Ti2InN [P63/mmc] | DFT-r2SCAN | formation energy from the elements -1.21 eV atom⁻¹
CaC2-type lanthanum dicarbide | DFT-r2SCAN | formation energy from the elements -0.32 eV atom⁻¹ [observed: formation enthalpy = -17 kcal/mol (298 K)]
Fe8Co2Ga [C2/m] | DFT-r2SCAN | formation energy from the elements -0.11 eV atom⁻¹
Ru2Sn3 [I-42m] | DFT-r2SCAN | formation energy from the elements 0.03 eV atom⁻¹